Simulation summary

* the reaction BH2OC(CH3)(CHC(CH3)(O))* → BHOC(CH3)(CHC(CH3)(O))* + H* on Ru(10-11): rev-vdW-DF2 (remark: this method missed its lab check; further bonds break past the saddle; the top lies below the separated reactants or products) activation barrier from the adsorbed reactant -0.04 eV, energy of the transition state relative to the gas-phase reactant -2.95 eV
* SiBr(CH₃)₃(ads) → Si(CH₃)₃(ads) + Br(ads) on the Mo(110) surface: rev-vdW-DF2 (remark: this method missed its lab check) activation barrier from the adsorbed reactant 0.26 eV, energy of the transition state relative to the gas-phase reactant -0.57 eV
* carbon-depositing step CCHCH(C)O* → CCHCHO* + C* on the (111) face of iridium: r2SCAN+rVV10//rev-vdW-DF2 (remark: the same calculation in rev-vdW-DF2 missed its lab check) activation barrier from the adsorbed reactant 0.57 eV
* SiClI₂* → SiI₂* + Cl* on the Si-terminated tetragonal MoSi₂(112) surface: optB88-vdW//rev-vdW-DF2 (remark: the same calculation in rev-vdW-DF2 missed its lab check; the saddle is mainly another motion than the bond's breaking) activation barrier from the adsorbed reactant 0.20 eV
* CH₃CH₂C* → CH₃CHC* + H* on the Si-terminated Mo₃Si(110) surface: optB88-vdW//rev-vdW-DF2 (remark: the same calculation in rev-vdW-DF2 missed its lab check) activation barrier from the adsorbed reactant 0.53 eV
* reaction Cu(dmap)2* → Cu(CH3N(CH3)CH2C(CH3)O)(dmap)* + H* on Al-terminated θ-CuAl2(001) precovered with 1.1 dmap per nm², 1.83 nm² cell, dmap: 1-dimethylamino-2-propoxide: RPBE//rev-vdW-DF2 (remark: the surface itself rearranges) activation barrier from the adsorbed reactant 1.60 eV, energy of the transition state relative to the gas-phase reactant -0.12 eV
* W(110) surface reaction cyclo[CH(O)CH₂CH₂CHCHCH]* → 1,3-cyclohexadiene* + O*, chd: 1,3-cyclohexadiene: RPBE//rev-vdW-DF2 activation barrier from the adsorbed reactant 0.33 eV
* SiH₃CH₃(ads) → CH₃(ads) + SiH₃(ads) on TiSi(210) (Si termination, cell axes b < c < a): optB88-vdW//rev-vdW-DF2 (remark: the same calculation in rev-vdW-DF2 missed its lab check) activation barrier from the adsorbed reactant 1.20 eV, energy of the transition state relative to the gas-phase reactant 0.11 eV
* surface reaction cyclo[CCH₂CH₂CHCHCHCH₂CH](ads) → cyclo[CCCH₂CH₂CHCHCHCH₂](ads) + H(ads) on Rh(211): RPBE//rev-vdW-DF2 activation barrier from the adsorbed reactant 0.65 eV
* decomposition of chemisorbed or physisorbed CHCHCCCH to surface-bound CHCHCCC and H on Ni/Si-terminated NiSi(111): RPBE//rev-vdW-DF2 activation barrier from the adsorbed reactant 2.01 eV
* dissociation of adsorbed Hacac into adsorbed acac and H on Co(0001), Hacac: acetylacetone (enol), acac: acetylacetonate: r2SCAN+rVV10//rev-vdW-DF2 (remark: the same calculation in rev-vdW-DF2 missed its lab check) activation barrier from the adsorbed reactant 0.80 eV, energy of the transition state relative to the gas-phase reactant -0.52 eV
* decomposition of *CNH to *NH and *C over PtSi(011) with Si termination (axis convention b < a < c): rev-vdW-DF2 (remark: this method missed its lab check; the surface itself rearranges) activation barrier from the adsorbed reactant 2.19 eV
* decomposition of chemisorbed or physisorbed CoCl₂ to surface-bound CoCl and Cl on Co/Si-terminated CoSi₂(110): RPBE//rev-vdW-DF2 (remark: it probably has a faster way to split) activation barrier from the adsorbed reactant 0.34 eV, energy of the transition state relative to the gas-phase reactant -1.93 eV
* reaction IrCl₂(a) → IrCl(a) + Cl(a) on IrSi(011), Si termination, b < a < c axis convention: rev-vdW-DF2 (remark: this method missed its lab check; the saddle has no imaginary mode on a rigid slab) activation barrier from the adsorbed reactant 0.02 eV
* the reaction CHCHCHCCHO* → CHCHCHCCO* + H* on Cu(111): rev-vdW-DF2 (remark: this method missed its lab check) activation barrier from the adsorbed reactant 0.94 eV
* the reaction SiICH3* → SiCH3* + I* on Si-terminated NbSi2(10-12): rev-vdW-DF2 (remark: this method missed its lab check) activation barrier from the adsorbed reactant 0.02 eV
* SiIN(C(CH₃)(NCH₃))(CH₃)* → Me-amd* + SiI* on the Ru/Si-terminated (110) surface of CsCl-type RuSi, Me-amd: N,N'-dimethylacetamidinate: r2SCAN+rVV10//rev-vdW-DF2 (remark: the same calculation in rev-vdW-DF2 missed its lab check; the saddle has no imaginary mode on a rigid slab) activation barrier from the adsorbed reactant 0.47 eV
* cleavage of a bond to H in SiH₂OCH(CH₂N(CH₃)₂)(CH₃)* forming SiHOCH(CH₂N(CH₃)₂)(CH₃)* and H* on δ-Ni₂Si(100) with Ni termination (lattice constants b < a < c): RPBE//rev-vdW-DF2 activation barrier from the adsorbed reactant 0.43 eV
* dissociation of adsorbed SiHI₃ into adsorbed SiHI₂ and adsorbed I on the Si-terminated (021) surface of C49-TiSi₂ (indexed with a < c < b): optB88-vdW//rev-vdW-DF2 (remark: the same calculation in rev-vdW-DF2 missed its lab check; the saddle is mainly another motion than the bond's breaking) activation barrier from the adsorbed reactant 0.16 eV, energy of the transition state relative to the gas-phase reactant -0.57 eV
* Ni(CH₂CHCH₂)₂* → Ni(CH₂CHCH₂)(CH₂CHCH)* + H* on the Si-terminated NiSi₂(111) surface: optB88-vdW//rev-vdW-DF2 (remark: the same calculation in rev-vdW-DF2 missed its lab check) activation barrier from the adsorbed reactant 1.38 eV, energy of the transition state relative to the gas-phase reactant -1.61 eV
* N(CH₃)₂* -> CH₃NCH₂* + H* on γ-TiAl(110) with Al termination: r2SCAN+rVV10//rev-vdW-DF2 (remark: the same calculation in rev-vdW-DF2 missed its lab check; the slab's lower magnetic state isn't used) activation barrier from the adsorbed reactant 1.27 eV
* CH₂OH(ads) → CHOH(ads) + H(ads) on the Pt(111) surface: optB88-vdW//rev-vdW-DF2 (remark: the same calculation in rev-vdW-DF2 missed its lab check) activation barrier from the adsorbed reactant 0.63 eV
* COOH* dissociation to CO₂* + H* over ε-TaN(101̄1) with N termination: rev-vdW-DF2 (remark: this method missed its lab check) activation barrier from the adsorbed reactant 0.32 eV